According to PBEsol on r2SCAN+rVV10 geometries, rock-salt MgO with 1 Ge for Mg and 1 Mg vacancy in 16 formula units (lowest arrangement found, stress-free, space group I4/mmm, pseudocubic axes a ≤ b ≤ c) (remark: not checked against measurements) has a mean Born effective charge Z*aa of O of -1.96 e, an average O Born charge Z* parallel to b of -1.96 e and a site-averaged BEC of O along c of -1.93 e. According to PBEsol on r2SCAN+rVV10 geometries, Ti-site co-substituted BaTiO3 perovskite (1 Mg + 2 Nb, 8-f.u. cell) (lowest-energy configuration found, zero stress, space group Cm, pseudocubic axes with a ≤ b ≤ c) (remark: not checked against measurements) has a mean Born effective charge Z*aa of O of -2.95 e, an average O Born charge Z* parallel to b of -2.87 e and a site-averaged BEC of O along c of -2.87 e. At the PBEsol on r2SCAN+rVV10 geometries level, Zn-doped rock-salt CaO (1 Zn replacing Ca in 16 formula units) (space group I4mm, zero stress, pseudocubic axes with a ≤ b ≤ c) (remark: not checked against measurements; functionals give different space groups) shows a mean Born effective charge Z*aa of O of -2.37 e, an average O Born charge Z* parallel to b of -2.37 e and a site-averaged BEC of O along c of -2.37 e.